With DFT-r2SCAN, we obtain for AlTl$_8$ (I4/mmm, tetragonal) a single-crystal elastic constant C33 of 41.20 GPa, a single-crystal elastic constant C44 of 6.91 GPa and a ν$_{VRH}$ of 0.430.
With MGGAC, we obtain for ordered SrS$_{0.2}$Se$_{0.8}$ (Immm, orthorhombic) a direction-averaged hole mass m$_h$ (harmonic mean) of 0.555 m_0.